| Compound | Symmetry | System | Functional | Remark | Result |
|---|---|---|---|---|---|
| cubic ZrN (zirconium(III) nitride) | Fm-3m | Ru solute, rich limits set by the pure elements or spontaneous vacancies, ignoring other compounds | r2SCAN | this method missed its lab check | activation energy for N-vacancy-mediated diffusion at equilibrium under Zr-rich conditions, referenced to the most stable site 3.10 eV; activation energy for N-vacancy-mediated diffusion at equilibrium under N-rich conditions, referenced to the most stable site 8.94 eV |
| hexagonal NbN (niobium(III) nitride) | P-6m2 | Ru solute, rich limits set by the pure elements or spontaneous vacancies, ignoring other compounds | PBEsol on r2SCAN geometries | the same calculation in r2SCAN missed its lab check; may not be converged with the cell's size; this route is in doubt | activation energy for N-vacancy-mediated diffusion at equilibrium under Nb-rich conditions, referenced to the most stable site 7.04 eV; activation energy for N-vacancy-mediated diffusion at equilibrium under N-rich conditions, referenced to the most stable site 15.03 eV |